A N_i-S_C pair in 4H-silicon carbide [P6_3mc] (most stable configuration of each charge state) was studied in DFT-HSE06 (remark: not checked against measurements), where its relaxation volume (charge -1, Fermi level at the valence band top) equals 20.7 Å³, its relaxation volume (charge -1, Fermi level at the conduction band bottom) equals 20.3 Å³, its slope of the formation energy with tensile biaxial strain in the (001) plane (charge -1, Fermi level at the valence band top) equals -470 meV/%, its slope of the formation energy with tensile strain under uniaxial stress along [100] (charge -1, Fermi level at the valence band top, minimum over orientations) equals -194 meV/% and its slope of the formation energy with tensile strain under uniaxial stress along [100] (charge -1, Fermi level at the valence band top, maximum over orientations) equals -170 meV/%.

Within DD-r2SCAN, a Zn_Si-In_Si pair in silicon-I (most stable configuration of each charge state) is found to have a relaxation volume (charge -1, Fermi level at the valence band top) of 13.1 Å³, a relaxation volume (charge -1, Fermi level at the conduction band bottom) of 15.8 Å³, a slope of the formation energy with tensile biaxial strain in the (001) plane (charge -1, Fermi level at the valence band top) of -102 meV/%, a slope of the formation energy with tensile strain under uniaxial stress along [110] (charge -1, Fermi level at the valence band top, minimum over orientations) of -103 meV/% and a slope of the formation energy with tensile strain under uniaxial stress along [110] (charge -1, Fermi level at the valence band top, maximum over orientations) of 7 meV/%.

Si_Sb in zinc blende gallium antimonide (most stable configuration of each charge state) was studied in DFT-HSE06 (remark: not checked against measurements), where its relaxation volume (charge -1, Fermi level at the valence band top) equals -16.1 Å³, its relaxation volume (charge -1, Fermi level at the conduction band bottom) equals -40.6 Å³, its slope of the formation energy with tensile biaxial strain in the (001) plane (charge -1, Fermi level at the valence band top) equals 62 meV/% and its slope of the formation energy with tensile strain under uniaxial stress along [110] (charge -1, Fermi level at the valence band top) equals 30 meV/%.

A Ga_Zr-Cl_O pair in monoclinic zirconia (most stable configuration of each charge state) was studied in DFT-r2SCAN (remark: not checked against measurements), where its relaxation volume (charge -2, Fermi level at the valence band top) equals 9.7 Å³, its relaxation volume (charge -2, Fermi level at the conduction band bottom) equals 9.4 Å³, its slope of the formation energy with tensile biaxial strain in the (001) plane (charge -2, Fermi level at the valence band top) equals -145 meV/% and its slope of the formation energy with tensile strain under uniaxial stress along [100] (charge -2, Fermi level at the valence band top) equals -68 meV/%.

A N_i-S_N pair in α-gallium nitride (most stable configuration of each charge state) was studied in DFT-HSE06 (remark: the pair may not be bound; not checked against measurements), where its relaxation volume (charge +1, Fermi level at the valence band top) equals 20.8 Å³, its relaxation volume (charge +1, Fermi level at the conduction band bottom) equals 26.9 Å³, its slope of the formation energy with tensile biaxial strain in the (001) plane (charge +1, Fermi level at the valence band top) equals -425 meV/%, its slope of the formation energy with tensile strain under uniaxial stress along [100] (charge +1, Fermi level at the valence band top, minimum over orientations) equals -218 meV/% and its slope of the formation energy with tensile strain under uniaxial stress along [100] (charge +1, Fermi level at the valence band top, maximum over orientations) equals -65 meV/%.

A Li_i-Cu_Ga pair in zinc blende gallium arsenide [F-43m] (most stable configuration of each charge state) was studied in DD-r2SCAN, where its relaxation volume (charge -1, Fermi level at the valence band top) equals 1.3 Å³, its relaxation volume (charge -1, Fermi level at the conduction band bottom) equals -16.9 Å³, its slope of the formation energy with tensile biaxial strain in the (001) plane (charge -1, Fermi level at the valence band top) equals -7 meV/%, its slope of the formation energy with tensile strain under uniaxial stress along [110] (charge -1, Fermi level at the valence band top, minimum over orientations) equals -4 meV/% and its slope of the formation energy with tensile strain under uniaxial stress along [110] (charge -1, Fermi level at the valence band top, maximum over orientations) equals -3 meV/%.

Within DFT-r2SCAN, Hf on Al's site next to Ti on Al's site in wurtzite AlN [P63mc] (in its lowest form at each charge) (remark: not checked against measurements) is found to have a relaxation volume (charge 0) of 13.7 Å³, a slope of the formation energy with tensile biaxial strain in the (001) plane (charge 0) of -332 meV/%, a slope of the formation energy with tensile strain under uniaxial stress along [100] (charge 0, minimum over orientations) of -149 meV/% and a slope of the formation energy with tensile strain under uniaxial stress along [100] (charge 0, maximum over orientations) of -68 meV/%.

Ni_Ge in diamond-cubic germanium (most stable configuration of each charge state) was studied in DFT-r2SCAN, where its relaxation volume (charge -2, Fermi level at the valence band top) equals -4.7 Å³, its relaxation volume (charge -2, Fermi level at the conduction band bottom) equals -19.6 Å³, its slope of the formation energy with tensile biaxial strain in the (001) plane (charge -2, Fermi level at the valence band top, minimum over orientations) equals -4 meV/%, its slope of the formation energy with tensile biaxial strain in the (001) plane (charge -2, Fermi level at the valence band top, maximum over orientations) equals 43 meV/%, its slope of the formation energy with tensile strain under uniaxial stress along [110] (charge -2, Fermi level at the valence band top, minimum over orientations) equals -40 meV/% and its slope of the formation energy with tensile strain under uniaxial stress along [110] (charge -2, Fermi level at the valence band top, maximum over orientations) equals 36 meV/%.

Within DD-r2SCAN, an Y_Hf-Mg_Hf pair in monoclinic hafnium oxide [P2_1/c] (most stable configuration of each charge state) (remark: not checked against measurements) is found to have a relaxation volume (charge -1, Fermi level at the valence band top) of 8.3 Å³, a relaxation volume (charge -1, Fermi level at the conduction band bottom) of 7.1 Å³, a slope of the formation energy with tensile biaxial strain in the (001) plane (charge -1, Fermi level at the valence band top) of -159 meV/% and a slope of the formation energy with tensile strain under uniaxial stress along [100] (charge -1, Fermi level at the valence band top) of -157 meV/%.

An O_i-Zr_Si pair in α-quartz silica (most stable configuration of each charge state) was studied in DD-r2SCAN (remark: not checked against measurements), where its relaxation volume (charge -1, Fermi level at the valence band top) equals 33.0 Å³ and its relaxation volume (charge -1, Fermi level at the conduction band bottom) equals 12.3 Å³.

A Si_Al-Mg_Al pair in rhombohedral lanthanum aluminate (most stable configuration of each charge state) was studied in DD-r2SCAN (remark: rough, as the host's stress is far from linear; not checked against measurements), where its relaxation volume (charge +2, Fermi level at the valence band top) equals 4.2 Å³ and its relaxation volume (charge +2, Fermi level at the conduction band bottom) equals 1.6 Å³.

Cl_i in pentatitanium trisilicide [P6_3/mcm] (lowest-energy site, Cl coordinated by 6 Ti) was studied in DFT-r2SCAN (remark: rough, from a coarse k-mesh), where its relaxation volume equals 9.9 Å³.